DFT results

Q: What does HSE06-D3(BJ)//r2SCAN+rVV10 give for the reaction Hf(NMe2)4 → Hf(NMe2)3* + NMe2* (Hf(NMe2)4 = tetrakis(dimethylamido)hafnium) at a full inhibitor layer of 3-hexyne (bound by hexyne + H* → C6H11*; 2.7 per nm²), less one molecule per cell, on amorphous MoO3 surface bearing 4.1 OH groups per square nanometer, a model of the native oxide on Mo metal (1.46 nm² periodic slab model) (remark: not checked against measurements; a surface atom is drawn up, over an unknown barrier; one patch of a glass that a learned potential made)?
A: The ΔE, separated reactants → adsorbed products is -1.44 eV.